First-principles data

1. GaAlP₂ (space group R3m, rhombohedral), O(P), at (0, 0, 0.12) on Wyckoff site 3a, growth optimized to form this defect: r2SCAN with HSE06 band edges charge-state +1 formation energy (EF at the VB maximum) 1.17 eV, charge-state -1 formation energy (EF at the VB maximum) 4.35 eV
2. BaYCuSe₃ (space group Cmcm, orthorhombic), N(Se), 4c site (0, 0.93, 0.25), most favorable growth conditions for this defect: r2SCAN+rVV10 with HSE06 band edges (remark: further charges may be stable) charge-state 0 formation energy (EF at the VB maximum) 2.87 eV, charge-state -1 formation energy (EF at the VB maximum) 3.27 eV
3. MgCd₄Te₅ (space group I4̄m2, tetragonal), Al(Mg), in the growth environment that most promotes this defect: r2SCAN+rVV10 with HSE06 band edges charge-state +1 formation energy (EF at the VB maximum) -1.01 eV, charge-state 0 formation energy (EF at the VB maximum) 0.83 eV, charge-state -1 formation energy (EF at the VB maximum) 3.44 eV
4. K₃BAs₂ (space group C2/c, monoclinic), Be(B), in the growth environment that most promotes this defect: r2SCAN+rVV10 with HSE06 band edges (remark: further charges may be stable) charge-state 0 formation energy (EF at the VB maximum) 0.83 eV, charge-state -1 formation energy (EF at the VB maximum) 1.77 eV
5. SrBi₂O₆ (space group P3̄1m, trigonal), V(Bi), at the chemical potentials of the host's decomposition phases: r2SCAN with HSE06 band edges charge-state +3 formation energy (EF at the VB maximum) -0.71 eV, charge-state +2 formation energy (EF at the VB maximum) 0.32 eV, charge-state 0 formation energy (EF at the VB maximum) 4.32 eV, charge-state -1 formation energy (EF at the VB maximum) 7.31 eV, charge-state -2 formation energy (EF at the VB maximum) 10.50 eV
6. RbAuBr4 (space group P21/c), Br vacancy, site 4e at 0.46 0.7 0.33, in equilibrium with the phases into which the crystal would decompose: r2SCAN+rVV10 with HSE06 band edges charge-state +1 formation energy (EF at the VB maximum) 0.14 eV, charge-state 0 formation energy (EF at the VB maximum) 1.01 eV, charge-state -1 formation energy (EF at the VB maximum) 3.02 eV
7. Li₂HPO₃·H₂O (space group P2₁/c, monoclinic), Mg(Li), Wyckoff 4e, x = 0.19, y = 0.68, z = 0.61, equilibrated with the competing phases the compound would decompose into: r2SCAN+rVV10 with HSE06 band edges charge-state +1 formation energy (EF at the VB maximum) -2.82 eV, charge-state -1 formation energy (EF at the VB maximum) 7.28 eV
8. Mg2TeSe (space group Cm), Mg vacancy, site 2a at 0.23 0 0.74, in the growth that favours it most: r2SCAN+rVV10 with HSE06 band edges charge-state +2 formation energy (EF at the VB maximum) 1.58 eV, charge-state -1 formation energy (EF at the VB maximum) 3.16 eV, charge-state -2 formation energy (EF at the VB maximum) 4.92 eV
9. PbIBr (lead bromide iodide) (space group Pnma, orthorhombic), O(Br), in the growth environment that most promotes this defect: r2SCAN+rVV10 with HSE06 band edges charge-state +1 formation energy (EF at the VB maximum) 1.16 eV, charge-state -1 formation energy (EF at the VB maximum) 2.48 eV
10. HfNb₃O₆ (space group R3̄, rhombohedral), V(Nb), in the growth environment that most promotes this defect: r2SCAN with HSE06 band edges (remark: further charges may be stable) charge-state +1 formation energy (EF at the VB maximum) 2.93 eV, charge-state 0 formation energy (EF at the VB maximum) 3.44 eV, charge-state -1 formation energy (EF at the VB maximum) 4.36 eV, charge-state -2 formation energy (EF at the VB maximum) 5.76 eV, charge-state -3 formation energy (EF at the VB maximum) 7.56 eV
11. Ba₄TiSb₄ (space group P4₂/nmc, tetragonal), V(Ti), in the growth environment that most promotes this defect: r2SCAN+rVV10 with HSE06 band edges (remark: further charges may be stable) charge-state +2 formation energy (EF at the VB maximum) 1.05 eV, charge-state +1 formation energy (EF at the VB maximum) 1.41 eV, charge-state 0 formation energy (EF at the VB maximum) 1.47 eV, charge-state -1 formation energy (EF at the VB maximum) 2.23 eV, charge-state -2 formation energy (EF at the VB maximum) 2.79 eV, charge-state -3 formation energy (EF at the VB maximum) 3.73 eV
12. half-Heusler YPdBi (space group F-43m), Pd vacancy, in the growth that favours it most: r2SCAN with HSE06 band edges charge-state 0 formation energy (EF at the VB maximum) 0.46 eV